When HfFe5 (space group F-43m, cubic) is calculated with WC, the net spin moment is 1.62 μB per atom.
We ran optB88-vdW on Ta3W2 (space group C2/m) and found that its D(E) averaged from about 0.2 eV below to about 0.2 eV above EF is 0.831 states/eV per atom.